DFT results

When Ba2EuCu6Al3 in C2/m, monoclinic is calculated with DFT (r2SCAN), the compression modulus is 56 GPa. We ran DFT (r2SCAN) on the (100) face of Ni2GaGe2 in Pmmn, orthorhombic (thickness t = 6.0 Å) and found that its surface energy per unit area is 0.94 J/m². When ZrGaSe in P4/nmm, tetragonal is calculated with DFT-LDA, the electronic density of states near the Fermi level (within about 0.2 eV) is 0.516 states/eV per atom. When Sb substituting for Te (site 5 of 7) in Mg2Hg3Zn2Te7 in Cm (14.3% Sb) is calculated with DFT (r2SCAN), the calculated max. energy gap near EF is 0.327 eV and the calculated HOMO-LUMO energy gap ΔEHL is 0.000 eV. When neutral O in an interstitial position in Ga5AlAs5Sb in Pm, monoclinic (24-atom supercell, referenced to the pure elements) is calculated with DFT (r2SCAN), the energy of formation is -1.68 eV. When the (100) surface of La2Sc2Sb2P in I4/mmm (7.2 Å film) is calculated with hybrid DFT (HSE06) (remark: doubtful: it includes the strain energy of another functional's geometry), the surface energy per unit area is 0.83 J/m². We ran SCAN on a neutral Si-on-Sn antisite defect in SnGeSi12 in R3m, rhombohedral (56-atom supercell, referenced to the pure elements) (remark: doubtful: it includes the strain energy of another functional's geometry) and found that its energy of formation is -0.84 eV. When Ba2ZnO3 in C2/c, monoclinic is calculated with DFT (r2SCAN), the formation energy is -2.50 eV/atom.